First-principles data

formula & system & theory & remark & k$_{B}$ T² d ln k$_{des}$/dT for the gaseous product at 250 °C [eV] & log10 of the desorption rate constant of the gaseous product in s⁻¹ at 250 °C \\
\hline
amorphous SiO2 with 4.1 OH per nm² & reaction O-H* + MoO2Br2 → O-MoO2Br* + HBr, 1.45 nm² cell, gas at 10 Pa & transition-state theory on ωB97M-V//r²SCAN+rVV10 & not checked against measurements; one patch of a glass that a learned potential made; the slab has a lower form & 0.25 & 12.6 \\